Simulation summary

When a regular Al-O bond near the interface of SiO2 on the polar faces of Al0.25Ga0.75N (0.1 Å into the amorphous SiO2 from interface 1, the metal face, (0001), of Al0.25Ga0.75N against SiO2, total charge 0, reaction: Al-O + H2O → Al-OH + H-O) is calculated with HISS (remark: one path at one site in one model; may include a change elsewhere in the stack; not checked against measurements), the initial-state energy relative to the isolated neutral site and gas-phase H2O is -2.35 eV, the apparent activation energy relative to the separated neutral site and gas-phase H2O is 0.08 eV and the energy of the final state with respect to the neutral site plus free H2O is -0.08 eV.
When V_O close to the interface in SiO2/Si(001) model 3 (0.9 Å into the Si from interface 1, total charge 0, reaction: Si-Si + H2O → Si-OH + H-Si) is calculated with HISS (remark: one path at one site in one model; the bonds that change differ from those named; the reactants have a lower arrangement; not checked against measurements), the initial-state energy relative to the isolated neutral site and gas-phase H2O is 0.10 eV.
When an O vacancy near the interface of GeO2 on Ge(001) (2.1 Å into the amorphous GeO2 from interface 1, total charge 0, reaction: Ge-Ge + H2O → Ge-OH + H-Ge) is calculated with HISS (remark: one path at one site in one model; not checked against measurements), the initial-state energy relative to the isolated neutral site and gas-phase H2O is 0.15 eV and the energy of the final state with respect to the neutral site plus free H2O is 1.00 eV.